| compound | space group | system | theory | remark | result | measured |
|---|---|---|---|---|---|---|
| BaNi2B2C(112) slab | I4/mmm | no spin | r2SCAN meta-GGA | - | work function φ 2.97 eV | - |
| Li2ZnAl2O5 | C2/m | - | r2SCAN meta-GGA | - | volume 8.4 Å3/atom | - |
| Sb in Ag at 370 °C and −1.5 GPa | - | - | PBEsol energies in the five-frequency model | positive pressure is hydrostatic tension | activation energy Q for solute diffusion 1.71 eV | - |
| LaHCl | P4/nmm | - | r2SCAN meta-GGA | - | D_calc 5.00 g/cm3; energy relative to competing phases 120 meV/atom; E_coh per atom 4.06 eV per atom; electronic density of states at the Fermi level N(EF) 0.42 per eV per atom | - |
| KTh2ZrAs4 | R-3m | (0001) surface, another cut | r2SCAN meta-GGA | - | surface energy γ 0.85 J/m² | - |
| KPt2Ge2(001) slab | I4/mmm | - | DFT (PBE) | - | surface energy γ 0.27 J/m² | - |
| LiAu(IO3)4 | P-1 | - | HSE06 hybrid DFT | - | calculated minimum direct band gap 3.06 eV | - |
| Sb in Si(001) at +0.5% strain under In at Δμ = −0.28 eV | - | - | VASP (PBE) | - | surface free energy 1.12 J/m²; critical Δμ for surface clearing -0.531 eV; distance to the nearest phase boundary 0.25 eV; segregation energy (E_segr) -1.66 eV | - |
| Al14Ga34N48 doped with tin and strained to +2% | - | - | VASP (PBEsol, Makov-Payne) | - | depth of the (+/−) charge transition level -0.763 eV; effective U 1.60 eV | - |
| BaAlSi | P4/nmm | - | DFT (PBE) | - | magnetic moment 0.00 μB per atom | - |
| Zr in MER-type silica with 2 Ge | - | - | Our DFT code (PBE-D3) | - | −ΔE_ads(CH3CN) 89.8 kJ mol⁻¹; D_calc 2.08 g/cm3; maximum diameter of a sphere that can diffuse through 2.1 Å | - |
| B2 MgAu | - | - | r2SCAN meta-GGA | - | magnetic moment 0.00 μB per atom | - |
| half-Heusler NbRuSb | - | - | r2SCAN meta-GGA | - | formation energy per atom -0.53 eV per atom | - |
| ReMn2Rh3 | P4/mmm | - | r2SCAN meta-GGA | - | D_calc 12.04 g/cm3; energy relative to competing phases 13 meV/atom; E_coh per atom 5.39 eV per atom; electronic density of states at the Fermi level N(EF) 0.60 per eV per atom | - |
| WAs2 | C2/m | (20-1) surface | r2SCAN meta-GGA | - | work function φ 5.09 eV | - |
| LaNi2B2C | I4/mmm | (110) surface, no spin | r2SCAN meta-GGA | - | surface energy γ 1.56 J/m² | - |
| cubic perovskite KZnF3 | - | - | r2SCAN meta-GGA | - | D_calc 4.05 g/cm3; energy relative to competing phases -30 meV/atom; E_coh per atom 3.83 eV per atom | density 4.02 g/cm³ (perovskite) |
| YZr4Bi | Cmcm | - | r2SCAN meta-GGA | - | formation energy per atom -0.35 eV per atom | - |
| LiCuO2 | I41/amd | - | r2SCAN meta-GGA | - | calculated minimum direct band gap 1.10 eV | - |
| LaZrAs | I4/mmm | - | r2SCAN meta-GGA | - | formation energy per atom -1.13 eV per atom | - |
| Ba2WMo3P4 | P42/mcm | - | DFT (PBE) | - | formation energy per atom -0.64 eV per atom | - |
| TlCdAsS3 | Cmce | - | HSE06 hybrid DFT | - | calculated minimum direct band gap 2.44 eV | - |
| Ce2ThO6 | I4/mmm | - | HSE06 hybrid DFT | - | calculated minimum direct band gap 3.49 eV | - |
| Zr2Au(110) slab | I4/mmm | - | r²SCAN+rVV10 | - | work function φ 3.93 eV | - |